DFT results

TlNiCoSe2 (I-4m2) by a learned potential, harmonic, on a structure that the potential relaxed and DFT didn't => lowest optical phonon at Γ (negative if imaginary) by a learned potential 49 cm⁻¹, highest phonon at Γ without the LO shift by a learned potential 240 cm⁻¹, lowest phonon among the waves that double the cell (negative if imaginary) by a learned potential 31 cm⁻¹, most imaginary phonon (negative, or 0 if there is none) by a learned potential 0 cm⁻¹, top of the phonon spectrum by a learned potential 246 cm⁻¹, mean phonon frequency by a learned potential 133 cm⁻¹
rhombohedral Al4C3 (R-3m) by GGA-PBE => density 2.93 g/cm³, energy above competing phases -90 meV/atom, cohesive energy 5.42 eV/atom; vs lab value: density 2.99 g/cm³ (theoretical density)
Fe3Zn (Fm-3m) by r²SCAN => density 7.96 g/cm³, energy above competing phases 55 meV/atom, cohesive energy 3.82 eV/atom, states at Fermi level 0.37 per eV per atom
Cs4SrV2O8 (R-3m) by GGA-PBE => density 3.81 g/cm³, energy above competing phases -42 meV/atom, cohesive energy 5.08 eV/atom
cesium hexafluorozirconate (P-3m1) by HSE => theoretical band gap 9.22 eV
Ba3InN (Pm-3m) by r2SCAN+rVV10 => volume 34.4 Å³ per atom
Ba2IrTaS6 (P-3m1) by HSE => theoretical band gap 1.71 eV
Mn2Co4InSb (P4/mmm) by r²SCAN => largest atomic moment 3.47 μB, magnetisation 1.16 T, size of the spin polarisation at Fermi level 20 %, lead of parallel spins over the best other order 77.6 meV per magnetic atom
ScGe (Cmcm) by r²SCAN => volume 19.1 Å³ per atom
AcAuSn (P63mc) by r²SCAN => density 10.35 g/cm³, energy above competing phases -125 meV/atom, cohesive energy 4.34 eV/atom, states at Fermi level 0.22 per eV per atom
NaLaPtSn (F-43m) by GGA-PBE => magnetic moment 0.00 μB per atom
Rb2LiSb (Cmcm) by r2SCAN+rVV10 => formation energy -0.60 eV per atom
LiCuS (P1) by HSE => magnetic moment 0.00 μB per atom
SICl3 (I-43m) by r2SCAN+D4 => magnetic moment 0.00 μB per atom
NaBeP (P-6m2) by HSEsol => formation energy -0.51 eV per atom
MnFe2Co2 (R-3m) by r²SCAN => formation energy -0.14 eV per atom